DFT results

Calculations on cadmium aluminate (CdAl<sub>2</sub>O<sub>4</sub>) [No. 11] (-2% (001) biaxial strain) with r²SCAN yield a unit cell dimension a of 5.456 angstrom, a lattice parameter b of 3.640 angstrom, a lattice constant c of 7.154 angstrom, a crystallographic density D<sub>x</sub> of 5.493 g cm⁻³, an average nearest-neighbor distance of 1.921 angstrom and a minimum distance from Cd to its nearest neighbors of 2.288 angstrom.
Calculations on LiO<sub>2</sub>I [No. 15] with MACE-MPA-0 (machine-learned potential) yield an average volume per atom of 14.0 Å³/atom.
With sX-LDA, we obtain for Li2BeSiTe4 [P1] (+4.5% biaxial strain in the (001) plane) a calculated E<sub>g</sub>^dir of 0.904 eV.
Calculations on PbHgSe<sub>2</sub> [No. 123] (cell parameters taken from PbHgTe<sub>2</sub>) with DFT-LDA yield an average DOS within approximately ±0.2 eV of the Fermi level of 0.611 states/eV per atom.
With N12, we obtain for Li<sub>4</sub>UO<sub>5</sub> [No. 87] an average volume per atom of 9.8 Å³/atom.
Calculations on PtPd<sub>2</sub>Ni<sub>6</sub> [No. 12] with AM05 yield an average DOS within approximately ±0.2 eV of the Fermi level of 1.662 states/eV per atom, a DOS spin polarization near E<sub>F</sub> of -73.21 % and a maximum site-projected spin moment of 0.727 μ_B.
With GGA-PBEsol, we obtain for CrCo2 [Pnma] an average DOS within approximately ±0.4 eV of the Fermi level of 1.068 states/eV per atom, a polycrystalline shear modulus in the Voigt-Reuss-Hill approximation of 159.3 GPa, an aggregate Young's modulus Y (VRH) of 404.8 GPa, a Poisson's ratio (Hill) of 0.271, a longitudinal sound velocity v<sub>l</sub> (polycrystalline) of 7.419 km/s and a transverse sound velocity v<sub>t</sub> of the polycrystalline aggregate of 4.161 km/s.
With r²SCAN, we obtain for WFePt<sub>6</sub> [No. 123] a magnetization M of 0.00 μB/atom.
With WC, we obtain for Pt<sub>2</sub>Ni [No. 164] an average volume per atom of 13.8 Å³/atom.
Calculations on Li<sub>4</sub>ZrS<sub>4</sub> [No. 121] with GGA-PBEsol yield a calculated E<sub>g</sub>^dir of 3.217 eV.
Calculations on AuCuIn2Bi4 [P3m1] (-0.5% biaxial strain in the (0001) plane) with GGA-PBEsol yield an average DOS within approximately ±0.2 eV of the Fermi level of 0.479 states/eV per atom, an E<sub>strain</sub> of 0.296 meV per atom and an average of the two in-plane principal stresses (tension taken as positive) of -0.310 GPa.
Calculations on Rb<sub>2</sub>LiAuH<sub>6</sub> [No. 139] with HSE yield an average volume per atom of 16.5 Å³/atom.